Relaxed structures from a DFT study of Ti substituting for W at the coincidence interface of tetragonal WSi2(110) with Ta-terminated WC-type TaN(0001)

They can include metastable forms and reference structures, such as a clean host or a free molecule. Learned potentials proposed many of the starting structures, and made any amorphous part.

A periodic cell (N27Si48Ta36TiW23), relaxed in r2SCAN with the first 30 atoms held:
135
Lattice="9.0291 0 0 4.4596 7.8509 0 -0.1231 0.2119 24.719" pbc="T T T"
Si 3.441 1.453 0.026
Si 12.507 6.702 0.018
N 5.983 5.327 20.612
N 1.55 2.692 20.703
N 4.555 2.67 20.68
N 7.56 2.696 20.681
N 3.017 5.288 20.718
N 9.033 5.284 20.68
N 4.517 7.924 20.723
N 7.547 7.917 20.694
N 10.522 7.92 20.73
Ta 7.423 4.5 22.035
Ta 6.108 1.781 22.132
Ta 4.52 4.399 22.071
Ta 9.045 6.99 22.148
Ta 6.052 7.072 22.096
Ta 3.102 1.817 22.225
Ta 9.1 1.89 22.154
Ta 10.508 4.349 22.18
Ta 12.052 7.009 22.234
Si 5.632 5.585 24.294
Si 10.167 2.918 24.442
Si 5.564 3.06 24.399
Si 10.132 5.704 24.447
Si 7.736 6.951 24.427
W 5.571 0.404 24.542
Si 7.836 1.638 24.463
W 3.317 4.338 24.533
W 1.064 0.369 24.561
W 7.966 4.25 24.55
Si 6.859 3.445 2.028
Si 2.322 0.809 2.126
Si 6.851 0.828 2.065
W 4.605 2.147 2.08
W 9.111 2.122 2.085
Si 2.328 3.447 2.063
Si 4.586 4.749 2.05
Si 9.095 4.744 2.055
W 6.833 6.048 2.067
W 11.327 6.056 2.092
Si 4.576 7.37 2.127
Si 9.068 7.365 2.065
W 5.731 0.17 4.344
Si 7.991 1.484 4.342
Si 10.218 2.779 4.342
W 3.451 4.095 4.339
Si 5.708 5.403 4.335
Si 7.936 6.701 4.331
W 1.22 0.164 4.354
Si 3.479 1.484 4.361
Si 5.715 2.784 4.358
W 7.965 4.093 4.35
Si 10.215 5.404 4.363
Si 12.449 6.705 4.368
Si 2.324 0.815 6.641
Si 6.852 0.823 6.613
W 4.59 2.129 6.615
W 9.106 2.124 6.62
Si 2.322 3.442 6.606
Si 6.847 3.437 6.633
Si 4.559 4.735 6.607
Si 9.077 4.736 6.633
W 6.815 6.057 6.599
W 11.331 6.054 6.619
Si 4.565 7.375 6.646
Si 9.081 7.366 6.612
Si 5.701 5.426 8.838
Si 7.901 6.704 8.841
W 5.741 0.168 8.886
Si 3.435 1.455 8.899
Si 7.995 1.476 8.937
Si 5.706 2.771 8.903
Si 10.223 2.772 8.918
W 3.433 4.079 8.872
W 7.949 4.1 8.883
Si 10.21 5.395 8.905
Si 12.472 6.724 8.911
Ti 1.203 0.172 8.963
Si 4.577 4.776 10.935
Si 9.022 7.343 10.936
W 9.085 2.275 11.141
W 6.787 6.023 11.139
W 4.582 2.087 11.151
Si 2.405 3.428 11.238
Si 6.764 3.443 11.218
Si 9.043 4.838 11.242
W 11.342 6.022 11.159
Si 2.301 0.743 11.295
Si 6.871 0.762 11.27
Si 4.552 7.424 11.404
Ta 4.521 4.47 13.444
Ta 3.02 1.863 13.545
Ta 6.069 1.881 13.543
Ta 7.632 4.429 13.526
Ta 10.47 4.444 13.506
Ta 9.068 7.099 13.456
Ta 6.068 7.061 13.603
Ta 12.016 7.066 13.607
Ta 9.088 1.684 13.656
N 1.53 2.695 15.009
N 4.554 2.689 14.955
N 7.575 2.692 15.003
N 3.015 5.313 14.964
N 6.048 5.309 14.966
N 9.06 5.316 14.984
N 10.527 7.941 15.001
N 7.541 7.95 14.994
N 4.514 7.87 15.075
Ta 3.051 1.823 16.412
Ta 6.064 1.823 16.409
Ta 9.07 1.81 16.443
Ta 4.537 4.433 16.377
Ta 7.548 4.434 16.39
Ta 10.559 4.433 16.401
Ta 6.028 7.044 16.425
Ta 12.042 7.044 16.439
Ta 9.038 7.059 16.395
N 4.547 2.688 17.834
N 7.558 2.687 17.842
N 3.023 5.304 17.842
N 6.029 5.301 17.82
N 9.049 5.311 17.829
N 7.532 7.928 17.844
N 1.546 2.689 17.858
N 4.506 7.919 17.867
N 10.53 7.92 17.851
Ta 4.527 4.433 19.244
Ta 7.538 4.434 19.242
Ta 3.057 1.812 19.29
Ta 6.064 1.814 19.273
Ta 9.069 1.813 19.295
Ta 10.553 4.433 19.285
Ta 9.034 7.044 19.275
Ta 12.039 7.048 19.307
Ta 6.018 7.054 19.264

A periodic cell (N27Si48Ta36TiW23), relaxed in r2SCAN with the first 30 atoms held:
135
Lattice="9.0291 0 0 4.4596 7.8509 0 -0.1231 0.2119 24.719" pbc="T T T"
Si 3.441 1.453 0.026
Si 12.507 6.702 0.018
N 5.983 5.327 20.612
N 1.55 2.692 20.703
N 4.555 2.67 20.68
N 7.56 2.696 20.681
N 3.017 5.288 20.718
N 9.033 5.284 20.68
N 4.517 7.924 20.723
N 7.547 7.917 20.694
N 10.522 7.92 20.73
Ta 7.423 4.5 22.035
Ta 6.108 1.781 22.132
Ta 4.52 4.399 22.071
Ta 9.045 6.99 22.148
Ta 6.052 7.072 22.096
Ta 3.102 1.817 22.225
Ta 9.1 1.89 22.154
Ta 10.508 4.349 22.18
Ta 12.052 7.009 22.234
Si 5.632 5.585 24.294
Si 10.167 2.918 24.442
Si 5.564 3.06 24.399
Si 10.132 5.704 24.447
Si 7.736 6.951 24.427
W 5.571 0.404 24.542
Si 7.836 1.638 24.463
W 3.317 4.338 24.533
W 1.064 0.369 24.561
W 7.966 4.25 24.55
Si 6.861 3.446 2.028
Si 4.589 4.75 2.05
Si 2.324 0.81 2.126
Si 6.853 0.83 2.064
W 4.607 2.147 2.079
W 9.116 2.12 2.085
Si 2.331 3.449 2.063
Si 9.098 4.746 2.055
W 6.834 6.053 2.067
W 11.331 6.058 2.092
Si 4.58 7.371 2.127
Si 9.071 7.366 2.066
W 5.737 0.171 4.343
Si 7.994 1.491 4.341
Si 10.221 2.786 4.342
W 3.457 4.097 4.337
W 7.97 4.096 4.335
Si 5.716 5.401 4.335
Si 7.944 6.699 4.332
W 1.226 0.166 4.369
Si 3.486 1.488 4.356
Si 5.723 2.787 4.363
Si 10.219 5.404 4.37
Si 12.452 6.706 4.362
Si 2.338 0.823 6.643
Si 6.863 0.822 6.611
W 4.594 2.128 6.614
W 9.109 2.134 6.617
Si 2.334 3.441 6.604
Si 6.863 3.446 6.631
Si 4.565 4.743 6.606
Si 9.076 4.734 6.64
W 6.824 6.058 6.601
W 11.347 6.06 6.619
Si 4.563 7.376 6.641
Si 9.087 7.375 6.613
Si 5.726 5.409 8.841
Si 7.927 6.681 8.844
W 1.218 0.18 8.904
W 5.753 0.171 8.885
Si 3.466 1.474 8.9
Si 7.993 1.501 8.935
Si 5.731 2.787 8.903
Si 10.222 2.803 8.913
W 3.446 4.087 8.87
Ti 7.962 4.1 8.937
Si 10.202 5.396 8.897
Si 12.467 6.72 8.916
Si 4.582 4.793 10.936
Si 9.027 7.356 10.936
W 4.579 2.078 11.149
W 9.114 2.268 11.141
W 6.79 6.034 11.142
Si 2.42 3.428 11.24
W 11.364 6.033 11.16
Si 2.328 0.737 11.254
Si 6.893 0.76 11.279
Si 6.773 3.443 11.255
Si 9.052 4.835 11.268
Si 4.556 7.417 11.373
Ta 4.517 4.462 13.442
Ta 3.014 1.853 13.539
Ta 6.07 1.88 13.543
Ta 7.621 4.434 13.549
Ta 10.466 4.425 13.508
Ta 9.06 7.086 13.456
Ta 6.056 7.068 13.59
Ta 12.013 7.055 13.607
Ta 9.076 1.681 13.656
N 1.523 2.692 15.008
N 4.547 2.684 14.953
N 7.57 2.689 15.006
N 3.014 5.308 14.965
N 6.045 5.312 14.966
N 9.059 5.314 14.986
N 7.538 7.944 14.991
N 10.525 7.937 14.999
N 4.511 7.867 15.078
Ta 3.048 1.82 16.41
Ta 6.06 1.82 16.409
Ta 9.067 1.807 16.444
Ta 4.534 4.431 16.376
Ta 7.544 4.433 16.394
Ta 10.557 4.431 16.401
Ta 6.025 7.043 16.424
Ta 12.039 7.042 16.439
Ta 9.035 7.058 16.395
N 4.544 2.686 17.833
N 7.556 2.685 17.844
N 3.021 5.302 17.843
N 6.027 5.3 17.82
N 9.047 5.31 17.83
N 7.53 7.926 17.843
N 1.544 2.687 17.858
N 4.504 7.917 17.867
N 10.527 7.918 17.85
Ta 4.526 4.432 19.244
Ta 7.537 4.433 19.243
Ta 3.055 1.812 19.29
Ta 6.062 1.813 19.273
Ta 9.067 1.812 19.295
Ta 10.552 4.432 19.285
Ta 9.033 7.043 19.275
Ta 12.038 7.047 19.307
Ta 6.016 7.054 19.263

A periodic cell (N27Si48Ta36TiW23), relaxed in r2SCAN with the first 30 atoms held:
135
Lattice="9.0291 0 0 4.4596 7.8509 0 -0.1231 0.2119 24.719" pbc="T T T"
Si 3.441 1.453 0.026
Si 12.507 6.702 0.018
N 5.983 5.327 20.612
N 1.55 2.692 20.703
N 4.555 2.67 20.68
N 7.56 2.696 20.681
N 3.017 5.288 20.718
N 9.033 5.284 20.68
N 4.517 7.924 20.723
N 7.547 7.917 20.694
N 10.522 7.92 20.73
Ta 7.423 4.5 22.035
Ta 6.108 1.781 22.132
Ta 4.52 4.399 22.071
Ta 9.045 6.99 22.148
Ta 6.052 7.072 22.096
Ta 3.102 1.817 22.225
Ta 9.1 1.89 22.154
Ta 10.508 4.349 22.18
Ta 12.052 7.009 22.234
Si 5.632 5.585 24.294
Si 10.167 2.918 24.442
Si 5.564 3.06 24.399
Si 10.132 5.704 24.447
Si 7.736 6.951 24.427
W 5.571 0.404 24.542
Si 7.836 1.638 24.463
W 3.317 4.338 24.533
W 1.064 0.369 24.561
W 7.966 4.25 24.55
Si 6.859 3.425 2.027
Si 2.322 0.788 2.126
Si 6.851 0.809 2.067
W 4.604 2.127 2.083
W 9.112 2.101 2.087
Si 2.328 3.427 2.063
Si 4.585 4.729 2.052
Si 9.095 4.723 2.056
W 6.832 6.03 2.066
W 11.328 6.037 2.092
Si 4.578 7.35 2.128
Si 9.068 7.346 2.064
W 5.732 0.132 4.346
Si 7.992 1.449 4.345
Si 10.217 2.742 4.347
W 3.451 4.057 4.342
W 7.964 4.057 4.345
Si 5.711 5.363 4.334
Si 7.937 6.661 4.331
W 1.222 0.124 4.363
Si 3.481 1.448 4.355
Si 5.716 2.745 4.359
Si 10.216 5.365 4.362
Si 12.447 6.665 4.362
Si 2.326 0.765 6.638
Si 6.859 0.767 6.62
W 4.59 2.072 6.618
W 9.105 2.072 6.622
Si 2.32 3.381 6.617
Si 6.854 3.38 6.628
Si 4.556 4.681 6.607
Si 9.076 4.674 6.632
W 6.816 5.999 6.609
W 11.333 5.999 6.622
Si 4.558 7.321 6.635
Si 9.081 7.315 6.608
Si 5.707 5.332 8.836
Si 7.919 6.62 8.838
W 1.21 0.091 8.91
W 5.741 0.096 8.872
Si 3.459 1.401 8.904
Si 5.713 2.698 8.905
W 3.435 4.008 8.866
W 7.955 4.016 8.899
Si 10.21 5.321 8.904
Si 12.452 6.639 8.907
Si 7.997 1.413 8.97
Si 10.208 2.7 8.982
Si 4.583 4.666 10.929
Si 9.032 7.259 10.926
W 4.585 2.02 11.144
W 11.348 5.944 11.147
W 6.795 5.953 11.112
Si 2.351 0.654 11.245
Si 6.859 0.692 11.239
Ti 9.102 2.108 11.21
Si 2.375 3.338 11.241
Si 6.781 3.384 11.245
Si 9.039 4.733 11.248
Si 4.573 7.222 11.28
Ta 4.527 4.491 13.443
Ta 9.071 7.12 13.441
Ta 2.99 1.858 13.529
Ta 6.105 1.883 13.532
Ta 7.624 4.462 13.543
Ta 10.484 4.455 13.511
Ta 6.059 7.14 13.563
Ta 12.047 7.148 13.557
Ta 9.086 1.813 13.754
N 4.557 2.725 14.944
N 3.025 5.351 14.95
N 1.561 2.745 15.037
N 7.557 2.74 15.028
N 9.066 5.346 14.99
N 6.053 5.351 14.955
N 7.542 7.975 14.991
N 10.541 7.972 14.988
N 4.52 7.914 15.06
Ta 3.062 1.85 16.409
Ta 6.062 1.851 16.407
Ta 4.541 4.464 16.367
Ta 7.548 4.469 16.398
Ta 10.567 4.468 16.406
Ta 6.033 7.072 16.413
Ta 9.042 7.085 16.39
Ta 12.046 7.071 16.424
Ta 9.075 1.839 16.461
N 4.55 2.708 17.832
N 7.557 2.708 17.849
N 3.027 5.328 17.839
N 6.031 5.324 17.818
N 9.053 5.333 17.832
N 7.536 7.946 17.84
N 10.533 7.937 17.845
N 1.554 2.709 17.864
N 4.509 7.933 17.865
Ta 4.529 4.445 19.241
Ta 7.539 4.445 19.244
Ta 3.059 1.822 19.29
Ta 6.064 1.824 19.273
Ta 9.07 1.822 19.3
Ta 10.555 4.444 19.286
Ta 6.019 7.064 19.261
Ta 9.036 7.054 19.274
Ta 12.041 7.059 19.303

A periodic cell (N27Si48Ta36TiW23), relaxed in r2SCAN with the first 30 atoms held:
135
Lattice="9.0291 0 0 4.4596 7.8509 0 -0.1231 0.2119 24.719" pbc="T T T"
Si 3.441 1.453 0.026
Si 12.507 6.702 0.018
N 5.983 5.327 20.612
N 1.55 2.692 20.703
N 4.555 2.67 20.68
N 7.56 2.696 20.681
N 3.017 5.288 20.718
N 9.033 5.284 20.68
N 4.517 7.924 20.723
N 7.547 7.917 20.694
N 10.522 7.92 20.73
Ta 7.423 4.5 22.035
Ta 6.108 1.781 22.132
Ta 4.52 4.399 22.071
Ta 9.045 6.99 22.148
Ta 6.052 7.072 22.096
Ta 3.102 1.817 22.225
Ta 9.1 1.89 22.154
Ta 10.508 4.349 22.18
Ta 12.052 7.009 22.234
Si 5.632 5.585 24.294
Si 10.167 2.918 24.442
Si 5.564 3.06 24.399
Si 10.132 5.704 24.447
Si 7.736 6.951 24.427
W 5.571 0.404 24.542
Si 7.836 1.638 24.463
W 3.317 4.338 24.533
W 1.064 0.369 24.561
W 7.966 4.25 24.55
Si 6.86 3.445 2.029
Si 2.324 0.809 2.126
Si 6.853 0.829 2.067
W 4.605 2.148 2.078
W 9.114 2.122 2.084
Si 2.329 3.447 2.064
Si 9.096 4.745 2.056
Si 4.587 4.75 2.052
W 6.833 6.05 2.064
W 11.33 6.056 2.09
Si 4.577 7.371 2.128
Si 9.069 7.365 2.069
W 5.734 0.171 4.336
Si 10.219 2.782 4.345
W 3.454 4.096 4.341
W 7.967 4.095 4.339
Si 5.712 5.402 4.337
Si 7.942 6.702 4.34
W 1.223 0.165 4.358
Si 3.484 1.484 4.355
Si 7.989 1.486 4.351
Si 5.72 2.783 4.358
Si 10.216 5.407 4.363
Si 12.448 6.708 4.363
Si 2.33 0.822 6.636
Si 6.849 0.818 6.638
W 4.589 2.133 6.609
W 9.111 2.131 6.614
Si 2.326 3.439 6.612
Si 6.853 3.442 6.629
Si 4.566 4.741 6.613
Si 9.081 4.735 6.627
W 6.816 6.056 6.596
W 11.341 6.053 6.617
Si 4.562 7.374 6.637
Si 9.087 7.373 6.623
Si 5.714 5.417 8.841
Si 7.951 6.71 8.835
W 1.219 0.175 8.907
Ti 5.754 0.171 8.895
Si 3.479 1.459 8.898
Si 7.97 1.474 8.942
Si 5.718 2.758 8.903
Si 10.224 2.788 8.915
W 3.439 4.08 8.873
W 7.957 4.103 8.885
Si 10.215 5.416 8.905
Si 12.454 6.725 8.919
Si 4.584 4.777 10.937
Si 9.047 7.344 10.923
W 9.109 2.262 11.141
W 6.784 6.022 11.137
W 4.585 2.084 11.152
Si 2.407 3.421 11.232
Si 6.775 3.442 11.224
Si 9.043 4.83 11.249
W 11.354 6.014 11.166
Si 2.323 0.726 11.264
Si 6.869 0.749 11.27
Si 4.558 7.408 11.376
Ta 4.518 4.466 13.446
Ta 3.017 1.857 13.54
Ta 6.071 1.876 13.543
Ta 7.627 4.429 13.534
Ta 10.469 4.432 13.508
Ta 9.055 7.092 13.456
Ta 6.056 7.068 13.592
Ta 12.016 7.066 13.605
Ta 9.082 1.685 13.655
N 1.526 2.693 15.009
N 4.548 2.685 14.954
N 7.572 2.691 15.005
N 3.013 5.311 14.963
N 6.045 5.312 14.963
N 9.058 5.313 14.983
N 7.537 7.946 14.992
N 10.523 7.938 15
N 4.511 7.869 15.077
Ta 3.049 1.821 16.411
Ta 6.061 1.821 16.409
Ta 9.069 1.808 16.444
Ta 4.535 4.432 16.376
Ta 7.545 4.434 16.392
Ta 10.557 4.432 16.401
Ta 6.026 7.043 16.424
Ta 12.039 7.043 16.438
Ta 9.035 7.058 16.393
N 4.545 2.687 17.833
N 7.557 2.686 17.843
N 3.021 5.303 17.842
N 6.028 5.301 17.82
N 9.048 5.31 17.829
N 7.53 7.927 17.843
N 1.544 2.687 17.858
N 4.504 7.918 17.867
N 10.528 7.919 17.85
Ta 4.526 4.433 19.244
Ta 7.537 4.433 19.242
Ta 3.056 1.812 19.29
Ta 6.063 1.813 19.273
Ta 9.068 1.812 19.295
Ta 10.552 4.433 19.285
Ta 9.034 7.043 19.275
Ta 12.039 7.048 19.306
Ta 6.017 7.054 19.263

A periodic cell (N27Si48Ta36TiW23), relaxed in r2SCAN with the first 30 atoms held:
135
Lattice="9.0291 0 0 4.4596 7.8509 0 -0.1231 0.2119 24.719" pbc="T T T"
Si 3.441 1.453 0.026
Si 12.507 6.702 0.018
N 5.983 5.327 20.612
N 1.55 2.692 20.703
N 4.555 2.67 20.68
N 7.56 2.696 20.681
N 3.017 5.288 20.718
N 9.033 5.284 20.68
N 4.517 7.924 20.723
N 7.547 7.917 20.694
N 10.522 7.92 20.73
Ta 7.423 4.5 22.035
Ta 6.108 1.781 22.132
Ta 4.52 4.399 22.071
Ta 9.045 6.99 22.148
Ta 6.052 7.072 22.096
Ta 3.102 1.817 22.225
Ta 9.1 1.89 22.154
Ta 10.508 4.349 22.18
Ta 12.052 7.009 22.234
Si 5.632 5.585 24.294
Si 10.167 2.918 24.442
Si 5.564 3.06 24.399
Si 10.132 5.704 24.447
Si 7.736 6.951 24.427
W 5.571 0.404 24.542
Si 7.836 1.638 24.463
W 3.317 4.338 24.533
W 1.064 0.369 24.561
W 7.966 4.25 24.55
Si 6.861 3.446 2.029
Si 2.325 0.81 2.127
Si 6.855 0.828 2.066
W 4.608 2.145 2.079
W 9.116 2.121 2.084
Si 2.33 3.447 2.065
Si 4.59 4.749 2.053
Si 9.099 4.744 2.055
W 6.836 6.05 2.065
W 11.33 6.058 2.091
Si 4.58 7.37 2.128
Si 9.07 7.365 2.068
W 5.737 0.17 4.349
Si 7.996 1.486 4.344
W 3.458 4.095 4.331
W 7.971 4.094 4.34
Si 5.713 5.4 4.344
Si 7.944 6.699 4.334
W 1.227 0.164 4.359
Si 3.485 1.488 4.357
Si 5.721 2.786 4.357
Si 10.227 2.783 4.353
Si 10.223 5.401 4.365
Si 12.455 6.702 4.361
Si 2.338 0.816 6.64
Si 6.867 0.821 6.62
W 4.601 2.123 6.613
W 9.111 2.126 6.615
Si 2.343 3.445 6.63
Si 6.861 3.436 6.627
Si 4.565 4.736 6.616
Si 9.084 4.736 6.63
W 6.829 6.058 6.598
W 11.343 6.059 6.616
Si 4.566 7.375 6.635
Si 9.087 7.367 6.62
Si 5.689 5.393 8.835
Si 7.922 6.687 8.845
W 1.223 0.17 8.907
W 5.76 0.165 8.891
Si 3.469 1.478 8.904
Si 8.002 1.483 8.937
Si 5.708 2.779 8.905
Si 10.255 2.797 8.913
Ti 3.442 4.075 8.879
W 7.96 4.096 8.887
Si 10.233 5.383 8.906
Si 12.474 6.695 8.916
Si 4.58 4.753 10.921
Si 9.037 7.333 10.937
W 9.126 2.253 11.138
W 6.799 6.02 11.136
W 4.606 2.075 11.153
Si 2.435 3.429 11.24
Si 6.787 3.433 11.229
Si 9.052 4.827 11.244
W 11.364 6.021 11.165
Si 2.335 0.72 11.258
Si 6.907 0.762 11.278
Si 4.562 7.404 11.383
Ta 4.528 4.468 13.441
Ta 2.998 1.859 13.532
Ta 6.052 1.871 13.547
Ta 7.627 4.428 13.534
Ta 10.464 4.428 13.502
Ta 9.051 7.097 13.461
Ta 6.056 7.074 13.592
Ta 12.008 7.056 13.608
Ta 9.062 1.682 13.654
N 1.519 2.692 15.008
N 4.544 2.687 14.952
N 7.565 2.691 15.004
N 3.011 5.31 14.962
N 6.046 5.316 14.963
N 9.055 5.315 14.985
N 7.531 7.949 14.994
N 10.517 7.938 15.003
N 4.509 7.869 15.076
Ta 3.045 1.822 16.409
Ta 6.057 1.821 16.41
Ta 9.064 1.808 16.443
Ta 4.532 4.432 16.374
Ta 7.542 4.435 16.392
Ta 10.554 4.432 16.399
Ta 6.023 7.044 16.423
Ta 12.036 7.042 16.438
Ta 9.031 7.058 16.395
N 4.542 2.687 17.833
N 7.554 2.686 17.843
N 3.019 5.303 17.841
N 6.025 5.301 17.819
N 9.046 5.31 17.829
N 7.528 7.927 17.843
N 1.542 2.687 17.857
N 4.502 7.918 17.867
N 10.525 7.919 17.851
Ta 4.525 4.433 19.244
Ta 7.535 4.433 19.242
Ta 3.054 1.812 19.289
Ta 6.061 1.813 19.273
Ta 9.066 1.812 19.295
Ta 10.551 4.433 19.284
Ta 9.032 7.043 19.275
Ta 12.037 7.048 19.306
Ta 6.016 7.054 19.263

A periodic cell (N27Si48Ta36TiW23), relaxed in r2SCAN with the first 30 atoms held:
135
Lattice="9.0291 0 0 4.4596 7.8509 0 -0.1231 0.2119 24.719" pbc="T T T"
Si 3.441 1.453 0.026
Si 12.507 6.702 0.018
N 5.983 5.327 20.612
N 1.55 2.692 20.703
N 4.555 2.67 20.68
N 7.56 2.696 20.681
N 3.017 5.288 20.718
N 9.033 5.284 20.68
N 4.517 7.924 20.723
N 7.547 7.917 20.694
N 10.522 7.92 20.73
Ta 7.423 4.5 22.035
Ta 6.108 1.781 22.132
Ta 4.52 4.399 22.071
Ta 9.045 6.99 22.148
Ta 6.052 7.072 22.096
Ta 3.102 1.817 22.225
Ta 9.1 1.89 22.154
Ta 10.508 4.349 22.18
Ta 12.052 7.009 22.234
Si 5.632 5.585 24.294
Si 10.167 2.918 24.442
Si 5.564 3.06 24.399
Si 10.132 5.704 24.447
Si 7.736 6.951 24.427
W 5.571 0.404 24.542
Si 7.836 1.638 24.463
W 3.317 4.338 24.533
W 1.064 0.369 24.561
W 7.966 4.25 24.55
Si 6.861 3.443 2.028
Si 2.325 0.807 2.126
Si 6.853 0.827 2.066
W 4.607 2.145 2.079
W 9.115 2.12 2.084
Si 2.331 3.446 2.064
Si 4.589 4.748 2.051
Si 9.097 4.742 2.055
W 6.835 6.049 2.066
W 11.33 6.055 2.091
Si 4.579 7.369 2.128
Si 9.07 7.364 2.067
W 5.737 0.167 4.345
Si 7.995 1.484 4.343
Si 10.222 2.778 4.344
W 3.456 4.092 4.339
W 7.97 4.09 4.342
Si 5.715 5.399 4.337
Si 7.942 6.697 4.335
W 1.224 0.163 4.36
Si 3.486 1.482 4.355
Si 5.72 2.781 4.357
Si 10.221 5.401 4.363
Si 12.452 6.7 4.362
Si 2.337 0.812 6.637
Si 6.862 0.816 6.615
W 4.597 2.121 6.615
W 9.111 2.124 6.622
Si 2.333 3.434 6.607
Si 6.856 3.436 6.628
Si 4.569 4.734 6.617
Si 9.082 4.733 6.629
W 6.823 6.052 6.594
W 11.342 6.051 6.621
Si 4.565 7.367 6.635
Si 9.086 7.363 6.624
W 1.222 0.167 8.89
W 5.758 0.161 8.884
Si 3.47 1.459 8.903
Si 7.993 1.477 8.945
Si 5.718 2.764 8.906
Si 10.237 2.783 8.921
W 3.443 4.071 8.865
W 7.96 4.094 8.873
Si 5.723 5.41 8.859
Si 10.221 5.391 8.907
Si 7.913 6.679 8.862
Si 12.471 6.706 8.92
Si 4.609 4.773 10.935
Si 9.017 7.316 10.933
W 4.592 2.065 11.149
W 9.123 2.248 11.129
Si 2.43 3.419 11.242
Si 6.778 3.442 11.233
Ti 6.8 6 11.165
W 11.367 6.011 11.157
Si 2.327 0.693 11.271
Si 6.892 0.746 11.286
Si 9.051 4.828 11.259
Si 4.573 7.403 11.38
Ta 4.52 4.467 13.448
Ta 3.01 1.858 13.536
Ta 7.611 4.438 13.523
Ta 10.477 4.436 13.509
Ta 9.085 7.104 13.461
Ta 6.065 1.874 13.55
Ta 6.031 7.074 13.59
Ta 12.011 7.06 13.609
Ta 9.064 1.696 13.652
N 1.523 2.693 15.003
N 4.546 2.686 14.956
N 7.567 2.698 15.011
N 3.011 5.313 14.968
N 6.04 5.312 14.966
N 9.054 5.319 14.98
N 10.523 7.942 15.006
N 7.536 7.952 14.986
N 4.509 7.876 15.079
Ta 3.047 1.823 16.407
Ta 6.059 1.825 16.412
Ta 9.065 1.811 16.442
Ta 4.533 4.433 16.378
Ta 7.543 4.437 16.392
Ta 10.555 4.434 16.4
Ta 6.024 7.045 16.421
Ta 12.038 7.045 16.441
Ta 9.032 7.061 16.394
N 4.543 2.688 17.834
N 7.556 2.688 17.844
N 3.02 5.305 17.843
N 6.027 5.303 17.82
N 9.046 5.312 17.829
N 7.528 7.928 17.842
N 1.543 2.689 17.857
N 4.503 7.919 17.867
N 10.526 7.92 17.852
Ta 4.526 4.434 19.244
Ta 7.536 4.434 19.242
Ta 3.055 1.813 19.289
Ta 6.062 1.814 19.274
Ta 9.067 1.813 19.295
Ta 10.551 4.434 19.284
Ta 9.033 7.044 19.275
Ta 12.038 7.048 19.307
Ta 6.016 7.055 19.263

A periodic cell (N27Si48Ta36TiW23), relaxed in r2SCAN with the first 30 atoms held:
135
Lattice="9.0291 0 0 4.4596 7.8509 0 -0.1231 0.2119 24.719" pbc="T T T"
Si 3.441 1.453 0.026
Si 12.507 6.702 0.018
N 5.983 5.327 20.612
N 1.55 2.692 20.703
N 4.555 2.67 20.68
N 7.56 2.696 20.681
N 3.017 5.288 20.718
N 9.033 5.284 20.68
N 4.517 7.924 20.723
N 7.547 7.917 20.694
N 10.522 7.92 20.73
Ta 7.423 4.5 22.035
Ta 6.108 1.781 22.132
Ta 4.52 4.399 22.071
Ta 9.045 6.99 22.148
Ta 6.052 7.072 22.096
Ta 3.102 1.817 22.225
Ta 9.1 1.89 22.154
Ta 10.508 4.349 22.18
Ta 12.052 7.009 22.234
Si 5.632 5.585 24.294
Si 10.167 2.918 24.442
Si 5.564 3.06 24.399
Si 10.132 5.704 24.447
Si 7.736 6.951 24.427
W 5.571 0.404 24.542
Si 7.836 1.638 24.463
W 3.317 4.338 24.533
W 1.064 0.369 24.561
W 7.966 4.25 24.55
Si 6.861 3.444 2.029
Si 2.325 0.808 2.127
Si 6.854 0.828 2.066
W 4.607 2.146 2.079
W 9.115 2.121 2.084
Si 2.331 3.447 2.064
Si 4.589 4.749 2.051
Si 9.098 4.744 2.056
W 6.835 6.05 2.066
W 11.33 6.056 2.092
Si 4.579 7.369 2.128
Si 9.07 7.365 2.067
W 5.736 0.17 4.346
Si 7.995 1.486 4.343
Si 10.222 2.78 4.344
W 3.457 4.093 4.34
W 7.969 4.093 4.343
Si 5.715 5.401 4.336
Si 7.942 6.698 4.333
W 1.225 0.163 4.361
Si 3.486 1.484 4.356
Si 5.721 2.783 4.358
Si 10.221 5.403 4.366
Si 12.452 6.703 4.364
Si 2.335 0.817 6.64
Si 6.864 0.817 6.616
W 4.596 2.124 6.621
W 9.111 2.127 6.617
Si 2.329 3.439 6.609
Si 6.857 3.436 6.63
Si 4.565 4.738 6.608
Si 9.086 4.736 6.637
W 6.824 6.055 6.599
W 11.342 6.053 6.623
Si 4.562 7.37 6.643
Si 9.089 7.366 6.616
Si 5.714 5.409 8.835
Si 7.924 6.689 8.841
W 1.226 0.174 8.889
W 5.756 0.166 8.887
Si 3.466 1.461 8.906
Si 7.996 1.482 8.938
Si 5.72 2.769 8.908
Si 10.23 2.788 8.921
W 3.444 4.074 8.87
W 7.953 4.092 8.871
Si 10.224 5.4 8.937
Si 12.467 6.707 8.947
Si 4.579 4.775 10.932
Si 9.043 7.325 10.938
W 4.594 2.067 11.144
W 9.112 2.246 11.134
W 6.788 6.019 11.123
Si 6.776 3.434 11.224
Ti 11.351 5.996 11.192
Si 2.321 0.72 11.26
Si 6.905 0.737 11.292
Si 2.437 3.415 11.254
Si 9.041 4.836 11.26
Si 4.54 7.391 11.38
Ta 4.518 4.471 13.44
Ta 3.011 1.853 13.542
Ta 6.061 1.874 13.541
Ta 7.619 4.428 13.537
Ta 10.484 4.429 13.496
Ta 9.039 7.096 13.463
Ta 6.051 7.073 13.588
Ta 12.026 7.066 13.602
Ta 9.085 1.697 13.658
N 1.527 2.694 15.018
N 4.545 2.683 14.956
N 7.569 2.692 15
N 3.016 5.307 14.963
N 6.044 5.315 14.964
N 9.06 5.318 14.98
N 7.534 7.945 14.994
N 10.516 7.943 14.996
N 4.51 7.872 15.074
Ta 3.047 1.822 16.411
Ta 6.059 1.822 16.407
Ta 9.068 1.81 16.443
Ta 4.534 4.432 16.376
Ta 7.543 4.436 16.391
Ta 10.555 4.434 16.401
Ta 6.024 7.044 16.423
Ta 12.037 7.043 16.435
Ta 9.034 7.059 16.394
N 4.543 2.687 17.833
N 7.555 2.687 17.843
N 3.02 5.305 17.842
N 6.027 5.301 17.819
N 9.047 5.31 17.829
N 7.529 7.927 17.844
N 10.527 7.92 17.849
N 1.543 2.688 17.858
N 4.503 7.918 17.867
Ta 4.525 4.433 19.244
Ta 7.536 4.433 19.242
Ta 3.055 1.812 19.29
Ta 6.062 1.814 19.272
Ta 9.067 1.812 19.295
Ta 10.551 4.433 19.284
Ta 9.033 7.043 19.275
Ta 12.038 7.048 19.305
Ta 6.016 7.054 19.263
